DFT results

polar orthorhombic hafnium oxide [Pca21, orthorhombic], H–C defect pair (H_i–C_O), charge 0, spin 1/2, on the O site with 3 Hf at a mean 2.10 Å, about C1 symmetry, nucleus: O with 4 Hf at 2.14 to 2.28 Å and 1 H at 2.34 Å, 2.73 Å from the atom with the most spin | hybrid DFT (HSE06) (remark: this charge is never the stable one; the electron may be partly the host's own) | principal ¹⁷O hyperfine value (smallest in size) -4.85 MHz | principal ¹⁷O hyperfine value (middle in size) -4.96 MHz | principal ¹⁷O hyperfine value (largest in size) -15.0 MHz | core-polarization part of the isotropic ¹⁷O hyperfine coupling 2.43 MHz